Calculated properties

| crystal | symmetry | case | functional | remark | me* [mₑ] |
|---|---|---|---|---|---|
| Hf₂ZrTiO₈ | P4̄m2 | at 6 gigapascals | PBE | doubtful: the differences between the cells may be largely numerical noise or rounding | 1.30 |
| alpha-AgSbS2 | C2/c | +0.75% uniaxial strain along [001] | r²SCAN | - | 0.62 |